Crystal  Space group  System  Functional  Remark  Result
a-SiO2  -  reaction Si-O + HBr → Si-Br + H-O of one molecule with one Si-O bond, local environment of one typical 1.6 Å bond before the molecule approaches: 4 O around the attacked Si, 2 Si around the departing O, with a 165° bond angle at the latter  r2SCAN+rVV10  a learned potential made the glass  Bader effective charge of the Si being attacked 3.26 e; atoms-in-molecules (AIM) net charge of the leaving oxygen -1.65 e
amorphous HfO2 with 6.7 OH per 100 Å² of surface  -  reaction [C4H9S]* + Hf(OtBu)4 → OtBu* + [C4H9S]Hf(OtBu)3 (Hf(OtBu)4 = tetrakis(tert-butoxo)hafnium) at a full inhibitor layer of butanethiol (bound by BuSH + OH* → C4H9S* + H2O; 3.3 per nm²), 1.19 nm² surface unit cell  HSE06-D3(BJ)//r2SCAN+rVV10  not checked against measurements; crowded by its periodic images; from a constrained structure, not a true saddle; one patch of a glass that a learned potential made  barrier height measured from the adsorbed state 2.10 eV
diamond cubic Si  Fd-3m  Au on Si's site next to B on Si's site, charge 0, spin 1, about C1 symmetry, nucleus: Si with 4 Si at 2.35 to 2.36 Å, 6.82 Å from the atom with the most spin  PBEsol on HSE06 geometries  the ground state is unsure; the isotropic part lacks core polarization  ²⁹Si isotropic hf coupling (Axx + Ayy + Azz)/3 -11.9 MHz; b(²⁹Si) (A∥ = a + 2b) -2.22 MHz
NiAl (110), bare  -  reaction RuCp2 → Ru(C5H5)* + C5H5* (RuCp2 = bis(cyclopentadienyl)ruthenium), 0.92 nm² supercell, gas pressure 10 Pa  transition-state theory on optB88-vdW//r2SCAN+rVV10  r2SCAN+rVV10 missed its lab check on sticking probabilities; a higher saddle may lie on the way; a lower path may exist; other bonds change too; the saddle covers only part of the step; with estimated vibrations  common logarithm of the forward reaction rate coefficient (per second, from the adsorbed state) at 250 °C -3.0
GaSb  -  P on the Ga site (PGa), uncharged  PBEsol  rough, as its electronic state depends on the k-points; the host's gap nearly or wholly closes in this functional; the force constants are rough  on-site force constant of P along the softest direction 6.2 eV/Å²; intermediate principal value of the onsite force-constant tensor Φii of the phosphorus atom 6.2 eV/Å²; on-site spring constant k_max of phosphorus in the direction of greatest stiffness 7.3 eV/Å²
amorphous Si3N4 with 4.3 NH2 and 4.3 NH per 100 Å² of surface  -  reaction Ru(PhEt)(Et-chd) → Ru(PhEt)* + Et-chd (Ru(PhEt)(Et-chd) = (1-ethyl-1,4-cyclohexadiene)(ethylbenzene)ruthenium) at a full inhibitor layer of acetic acid (bound by AcOH + NH2* → C2H3O2* + NH3; 4.3 per nm²), less one molecule per cell,, 1.16 nm² supercell, gas pressure 10 Pa  transition-state theory on rev-vdW-DF2//r2SCAN+rVV10  not checked against measurements; from a constrained structure, not a true saddle; its edge-sharing tetrahedra may be unusually reactive; one patch of a glass that a learned potential made; the slab has a lower form; with estimated vibrations  log10 of the reactive sticking probability at 250 °C -18.6
bulk LaF3  P-3c1  etch reaction LaF3(s) + CH3CN(g) → LaF3(CH3CN)(g)  ωB97M-V//r2SCAN+rVV10  only r2SCAN+rVV10 has a lab check's verdict  overall energy of reaction per atom etched 3.81 eV
bare α-Al2O3(0001)  -  ordered monolayer of the carboxylic acid C13H23F3O2 (R-COOH → RCOO* + H*, R = 12,12,12-trifluorododecyl, H* on a surface anion), 3.41 molecules per nm², 2 per cell  r2SCAN+rVV10 on rev-vdW-DF2 geometries  not checked against measurements  energy of reaction per attached molecule starting from the unfunctionalised substrate and the gas (negative if downhill) -3.40 eV
Cu2O  Pn-3m, no. 224  H in an interstitial position (H_i), minimum-energy configuration at every charge state  DD-r2SCAN  the supercell may bias an open shell's anisotropy; not checked against measurements  minimum dE_f/dε over defect orientations for biaxial tensile strain in the (001) plane, charge state 0 -21 meV/%; biaxial strain coefficient of the defect formation energy ((001) plane, tensile positive), highest value over all orientations, charge state 0 29 meV/%; lowest slope of formation energy vs. tensile strain among defect orientations, uniaxial stress along [110], charge 0 -6 meV/%; rate of change of the formation energy with uniaxial-stress tensile strain along [110], q = 0, highest value over orientations 8 meV/%
an O vacancy near the interface of amorphous SiO2 on amorphous InGaZnO4 (model 2)  -  3.0 Å into the amorphous SiO2 from interface 2, at a site bonded to 2 Si  HSE06  one site in one model; one charge is only metastable; this method missed its lab check; includes rebonding  vertical charge transition level above the VBM of amorphous InGaZnO4 (charge +1 → +2) 0.23 eV; Franck-Condon relaxation energy in charge state +2 after the vertical transition from +1 3.43 eV; mass-weighted structural difference between the equilibrium geometries in charge states +2 and +1 9.2 amu^½ Å
bare (110)-oriented molybdenum surface  -  ordered monolayer of the carboxylic acid C13H10O2 (R-COOH → RCOO* + ½ H2, R = biphenyl-4-yl), 1-molecule cell, 3.58 molecules/nm²  optB88-vdW on rev-vdW-DF2 geometries  not checked against measurements; a carboxylate has bent over, and binds through its carbon too  energy of reaction per attached molecule starting from the unfunctionalised substrate and the gas (negative if downhill) -3.17 eV
loss of one H atom from adsorbed CH2C to the Rh(111) surface, leaving CHC* and H*, at a CO precoverage of 6.0 per nm²  -  1.01 nm² surface supercell  harmonic transition-state theory on RPBE//rev-vdW-DF2  -  log10(kf/s⁻¹) at 200 °C -0.6; log10(kf/s⁻¹) at 300 °C 1.8; log10(kf/s⁻¹) at 400 °C 3.5; log10(k_rev/s⁻¹) at 300 °C, per site at unit coverages 5.5
one Rh atom on free-standing monolayer 1T-PtSe2 with two Se vacancies, one in each face and as close as they can be  -  -  rev-vdW-DF2 on r2SCAN+rVV10 geometries  the same calculation in r2SCAN+rVV10 missed its lab check; a lower state that displaces an atom of the sheet isn't counted  adsorption energy at the most stable site, relative to the isolated atom (positive = bound) 5.07 eV; ΔE_min (ref. adatom on pristine sheet) -1.73 eV
amorphous InGaZnO4  -  O atom (bonded to 1 In, 1 Ga and 2 Zn; 3.45 Å from the defect) at an O vacancy (charge 0; the missing O was bonded to 1 In, 1 Ga and 2 Zn; nearest metals Zn at 1.5 Å, Ga at 2.0 Å, Zn at 2.3 Å, In at 2.9 Å and Ga at 3.3 Å)  HSE06 on r2SCAN geometries  such values missed their lab check; a learned potential made the glass  ¹⁷O NMR quadrupolar coupling parameter C_Q -1.42 MHz
Al on Ga's site in free-standing monolayer GaTe  -  -  r2SCAN+rVV10  not checked against measurements  formation energy when neutral (from fcc Al and solid Ga) -0.11 eV
Rh on Mo's site in amorphous MoN  -  mean over sites  r²SCAN  a learned potential made the glass  Bader charge on the Rh atom 0.37 e; QTAIM atomic volume of Rh 13.9 Å^3; magnetic moment of the rhodium atom, m(Rh) 0.0 μB; distance between Rh and the closest atom 2.05 Å
SnS2/Ga2S3 heterobilayer with polar α-In2Se3-type Ga2S3  -  commensurate 1×1 on 1×1 cell with the polar layer strained, its dipole moment away from SnS2, contact on its octahedrally coordinated side  optB86b-vdW  not checked against measurements  layer-layer binding energy 20.29 meV/Å²; vertical separation between the closest atomic planes of neighboring layers 2.960 Å; voltage of the top-side vacuum with respect to the bottom-side vacuum -1.386 V
gaseous Ir(C5Me5)(C2H4)  -  name: (ethylene)(pentamethylcyclopentadienyl)iridium  ωB97X-D3(BJ)  -  distance from the Ir centre to the nearest ligand C atom 2.057 Å; center-to-ligand d_max(Ir–C) 2.231 Å; C2H4-Ir-C5Me5 angle 158 degrees
Si-N bond breaking by HF(aq) in SiCN modeled as a Si(CH2SiH3)(OH)2-NHSiH3 cluster  -  with 3 extra explicit water molecules and 1 M etchant, via an associative route  r2SCAN-D4/SMD//B3LYP-D4  this method missed its lab check; the change with temperature is unreliable; ωB97M-V's Si-N barriers are far below those from measured etch rates  log10(k_Eyring/s⁻¹) per bond at 80 °C with 1 mol/L etchant 4.3
electron-impact ion-pair formation from gas-phase BCl3(AsH3) producing BCl3⁻ and AsH3⁺  -  -  PBE0-D3(BJ)//ωB97X-D3(BJ)  not checked against measurements  reaction threshold energy from thermochemistry at 0 K 9.16 eV
bare W(110) facet  -  reaction RuO4 → RuO3* + O* (dissociative adsorption), surface cell area 1.13 nm²  r2SCAN+rVV10  not checked against measurements; other bonds change too  ΔE_rxn from the separated reactants to the product -9.65 eV
ZnEt2 adsorbed on bare Cu(100)  -  coverage 0.99 per nm², intact  r2SCAN+rVV10  -  shortest Zn_ads–Cu_surf bond distance 2.44 Å; shortest C_ads–Cu_surf bond distance 2.46 Å; largest change in d(Zn–C) from the free to the adsorbed molecule 0.087 Å
three-step thermal ALD of IrAl with Ir(CH2CHCH2)3, AlI3 and H2 pulses, in that order, on IrAl(110) with mixed Al–Ir termination  -  doses: 10 Pa for 2 s then 100 Pa for 10 s then 100 Pa for 10 s, with 5 s purges  a mean-field microkinetic model on optB88-vdW//rev-vdW-DF2 (worse than guessing on published processes)  this model missed its lab check; the model has no sink for the precursor's carbon, so any that stays limits growth; no sign that the precursor is stable  ALD window upper limit (scan range 50–400 °C) 400 °C
breaking of the Si–O bond by aqueous HF in a Si(NH2)(OH)2-OSiH3 cluster representing silicon oxynitride  -  with 3 extra explicit water molecules and 1 M etchant, via an associative route  LC-ωPBE-D3(BJ)/SMD//B3LYP-D4  this method missed its lab check; probably overstates the barrier, as another protonated group would leave first  overall free-energy barrier ΔG‡ (25 °C, largest climb from the reactants or any earlier minimum) 72.1 kJ/mol; log10(k_Eyring/s⁻¹) per bond at 25 °C with 1 mol/L etchant 0.2